Simulation summary

At the DFT-LDA level, a two-dimensional crystal of monoclinic ReW$_{2}$S$_{5}$Se in Cm (1 monolayer) (remark: doubtful: it includes the strain energy of another functional's geometry) shows an energy of formation of -0.72 eV per atom.
According to GGA-PBEsol, a Zn$_{Al}$ center in tetragonal Al$_{4}$CuRu$_{3}$ in P4/mmm (6.25% Zn-doped) has a density of states within about 0.4 eV of the Fermi level of 0.452 states/eV per atom.
According to HSEsol, a monoclinic Cu$_{2}$Co(001) slab in P2/m (t$_{film}$ = 6.2 Å) has a calculated band gap of 0.00 eV.
At the r2SCAN meta-GGA level, orthorhombic Al$_{2}$CoMn$_{2}$B$_{2}$ in Cmmm shows a volume of 9.6 Å³ per atom.
At the HSE06 hybrid DFT level, a neutral Se vacancy (next to 1 As) in a sheet of AsSe2 (30-atom cell, Se-rich) (remark: doubtful: it includes the strain energy of another functional's geometry) shows a defect formation energy of 0.72 eV.
According to rVV10, a two-dimensional crystal of trigonal InGeTe$_{3}$ in P$\bar{3}$1m (1 monolayer) has a cleavage energy of 0.38 J/m².
At the GGA-PBEsol level, a tetragonal NbTaC$_{2}$(001) slab in I4$_{1}$/amd (t$_{film}$ = 11.1 Å) shows a surface energy of 1.75 J/m².
According to HSE06@PBE, a N$_{P}$ center in orthorhombic Al$_{4}$PAs$_{3}$ in Amm2 (sublattice concentration 1/4) has a calculated widest gap near the Fermi level of 1.626 eV and a calculated gap between filled and empty levels of 1.626 eV.
At the r2SCAN+SOC level, a trigonal Zn$_{2}$BaSb$_{2}$(11$\bar{2}$0) slab in P$\bar{3}$m1 (t$_{film}$ = 9.1 Å) shows a surface energy of 0.41 J/m².
According to HSE06+D3(BJ), a Cd$_{Ga}$ center (next to 1 Ga and 3 S) in rhombohedral Ga$_{3}$InSe$_{3}$S in R3m (sublattice concentration 1/12) has a calculated widest gap near the Fermi level of 1.263 eV and a calculated gap between filled and empty levels of 0.000 eV.
According to GGA-PBEsol, monoclinic ZnPdNa$_{2}$O$_{4}$ in P2/m has a mean distance from Na to its 6 nearest neighbours of 2.373 Å.
At the r2SCAN meta-GGA level, Pd substituting for Rh in BaRhPt2Ga4 in R-3m (1 in 4) shows a lattice constant a of 4.278 Å, a lattice constant c of 29.24 Å, a mean distance from the doped site to its 8 nearest neighbours of 2.662 Å and a change in volume per atom of 0.672 %.